| crystal | space group | functional | worst-axis ρ<sub>0λ</sub> [×10⁻¹⁶ Ω m²] |
|---|---|---|---|
| Ni<sub>3</sub>AgSi<sub>6</sub> | R-3m | DFT (r2SCAN) | 65.1 |
| Sc<sub>2</sub>HfRh<sub>5</sub>B<sub>2</sub> | P4/mbm | DFT (r2SCAN) | 139 |
| Sc<sub>2</sub>OsTl | P4/mmm | DFT (r2SCAN) | 23.1 |
| AgAu | I4<sub>1</sub>/amd | DFT (r2SCAN) | 10.4 |